Calculated properties

At the MS2 level, interstitial O in ordered Hf₀.₅Ti₀.₅Pd₃ (P6₃/mmc) shows a volume that one added O atom takes up of 10.4 Å³ and a change of the cell's net moment with one O atom added of 0.00 μB. According to r²SCAN+U, an O interstitial in Fe₉O₁₀ (P1̄) has a volume that one added O atom takes up of 19.7 Å³, a change of the cell's net moment with one O atom added of 0.00 μB and a size of the change of volume on adding one O atom of 19.72 Å³. According to r2SCAN meta-GGA, interstitial O in FeScB₄ (Pbam) has a volume that one added O atom takes up of 12.2 Å³ and a change of the cell's net moment with one O atom added of 0.00 μB. At the r2SCAN meta-GGA level, interstitial O in CoFe₇ (Im3̄m) shows a volume that one added O atom takes up of 9.0 Å³ and a change of the cell's net moment with one O atom added of 1.49 μB.